Formula	System	Method	Remark	Result
gaseous HfCl4(SMe2)	name: tetrachloro(dimethyl sulfide)hafnium	ωB97M-V//ωB97X-D3(BJ)	-	cation energy change on optimisation from the neutral molecule's geometry -0.97 eV; E(anion, optimized) − E(anion, neutral geometry) -0.39 eV
amorphous In2O3 with one added Cu atom	charge +2, mean over cells	PBEsol on r2SCAN geometries	not checked against measurements; a learned potential made the glass	migration barrier over 10 Å from the lowest-energy site 2.06 eV
α-alumina	tantalum-on-aluminum substitution, charge +2	HSE06 (partly with r2SCAN force constants) + T-matrix	not checked against measurements; the defect's scattering is probably a little low; a weak resonance can come from the cell's size	frequency of resonant phonon scattering 3.5 THz
reaction TaCp(CO)4(g) + 2 SiH3CH3(g) → TaSi2(s) + 7/3 CH3CCH(g) + 4 CO(g) + 23/6 H2(g)	-	CCSD(T) with measured sublimation enthalpies and rev-vdW-DF2's formation energy of the solid	-	enthalpy change of the reaction at 298 K 4.72 eV
wz-AlN with a cation-site Sc concentration of 33.3%	(0001) film at +1% biaxial strain, one quasi-random Al32Sc16N48 cell, uniform polarization reversal through the layered hexagonal structure	r²SCAN	not checked against measurements	ferroelectric switching barrier 178.9 meV per formula unit; ΔE(reversed − initial), same dopant site occupancy 1.3 meV per formula unit
Σ17 (223)[1-10] symmetric tilt grain boundary in bcc W	-	LAK + Landauer transport	the same calculation in r2SCAN missed its lab check	specific resistance 1.54 fΩ m²; mean probability of electron backscattering at the interface 53.0 %; ballistic Landauer conductance per unit area 0.3434 ×10¹⁵ S/m²
Gd–Ce co-doped polar o-phase Hf0.5Zr0.5O2 (Pca2_1) with Gd on 12.5% and Ce on 6.25% of cation sites, compensated by vacancies on 3.12% of O sites	stress-free, one quasi-random Hf13Zr13Gd4Ce2O62 cell	r2SCAN+rVV10	the polar phase is strongly distorted; a more distorted form of the stress-free polar phase is lower	cell volume normalised by the number of cation sites 34.71 Å³; mean polar displacement of the anions from their fluorite sites 0.168 Å
LiF(100)	reaction Li* + F* + H(Me2amd)(g) → Li vacancy + Li(Me2amd)(g) + HF(g) (Me2amd = N,N'-dimethylacetamidinate) at a top Li atom (originally bonded to 5 F), 1.18 nm² cell	RPBE//r2SCAN+rVV10	r2SCAN+rVV10 missed its lab check on which materials etch	energy of the overall reaction per atom removed 3.72 eV
C5H5 adsorbed on the Co/Si-terminated CoSi2(110) surface	1.62 nm² cell	rev-vdW-DF2	not checked against measurements; the surface itself rearranges	average formation energy per adsorbate with respect to CH4 and H2 gases, 3.1 adsorbates/nm² 5.21 eV
adsorbed SiH4 + adsorbed Cl → adsorbed SiH3 + adsorbed HCl on Si-terminated C54-TiSi2(111)	-	harmonic transition-state theory on RPBE//rev-vdW-DF2	-	log10 of the reverse rate constant in s⁻¹ at 300 °C, per site at unit coverages 6.7
amorphous SiO2 surface bearing 4.1 OH groups per nm²	reaction Mo(CO)6 → Mo(CO)5* + CO at a full inhibitor layer of butyl(dimethylamino)dimethylsilane (bound by SiMe2(nBu)(NMe2) + H* → SiC6H15* + C2H7N; 2.1 per nm²), 1.45 nm² cell, gas at 10 Pa	transition-state theory on r2SCAN+rVV10	not checked against measurements; one patch of a glass that a learned potential made; the slab has a lower form; with estimated vibrations	common logarithm of the net per-site reaction rate in s⁻¹ at 150 °C, competition from other reactions ignored -15.7; common logarithm of the net per-site reaction rate in s⁻¹ at 250 °C, competition from other reactions ignored -12.8; common logarithm of the net per-site reaction rate in s⁻¹ at 350 °C, competition from other reactions ignored -10.8
polar o-Hf0.75Zr0.25O2 with 6.25% of the cations replaced by Sr and 3.12% of the O sites left vacant as compensation	stress-free, one quasi-random Hf23Zr7Sr2O62 cell	PBEsol	not checked against measurements	ε∞ (mean) 5.10